Computed values

Within r2SCAN, CoNb2O6 (space group P42/mnm) is found to have a largest atomic magnetic moment of 2.56 μ_B, a μ0M of 0.00 T and an energy of the lowest non-ferromagnetic order relative to the ferromagnetic state of -5 meV per magnetic atom.
HfTeO5 (space group P21/c) was studied in r2SCAN, where its K0 equals 131 GPa.
Within Meep, on r²SCAN, Tm4CuAg3Hg2 (space group Amm2) is found to have a wire-grid extinction ratio (ER) at λ = 365 nm of 23.3 dB and a wire-grid transmission for the passed polarisation at 365 nm of 65 %.
Within r²SCAN, quasi-harmonic to first order, orthorhombic Pd3Cu13 intermetallic (space group #38) is found to have a r²SCAN orientation-averaged coefficient of linear thermal expansion at 300 K of 14.31 10⁻⁶/K, an average linear thermal expansion coefficient from 300 to 1000 K calculated with r2SCAN of 14.9 10⁻⁶/K, a mode-averaged Grüneisen parameter at 300 K calculated with the r²SCAN functional of 2.16 and a (∂P/∂T)_V at 300 K (r2SCAN) of 6.99 MPa/K.
rhombohedral CaVO2 (calcium vanadium oxide) (space group #166) was studied in r²SCAN with the gap of HSE06, with independent particles, where its k (film, λ = 193 nm) equals 0.31 and its film n at 193 nm equals 1.88.
triclinic V9O17 (vanadium oxide) (space group #2) was studied in r²SCAN+U (remark: the magnetic order is undecided), where its net magnetic moment μ equals 0.42 Bohr magnetons per atom.
Ca4S3 (space group R-3m) (start: PBEsol) was studied in G₀W₀@PBEsol, where its G_0W_0(PBEsol) QP spectral weight Z at the Fermi energy equals 0.613, its G0W0 band narrowing at the Fermi level (PBEsol starting point) equals -30 % and its occupied quasiparticle bandwidth from one-shot GW on PBEsol equals 2.22 eV.
rhombohedral Ba3W2O9 (barium tungsten oxide) (space group #167) was studied in r2SCAN, where its D_calc equals 7.35 g cm⁻³, its ΔE vs. competing phases equals -2 meV atom⁻¹ and its energy of cohesion equals 6.30 eV atom⁻¹.